Calculated properties

## AlZr$_{2}$Ti in P4/mmm, in the MgZr$_{2}$Ti lattice
DFT (LDA) results
calculated band gap: 0.00 eV